Crystal	Space group	Theory	Result
rhombohedral Nb2TiB6	R-3m	PET-OMAD-S (machine-learned potential)	incompressibility 237 GPa
rhombohedral Al2Ga2BSb5	R3m	GGA-PBEsol	C33 122.6 GPa; C44 29.00 GPa; ν_H 0.265; H_V (empirical estimate) 4.858 GPa; aggregate compressional wave velocity V_P 4.457 km s⁻¹; polycrystalline transverse sound velocity 2.520 km s⁻¹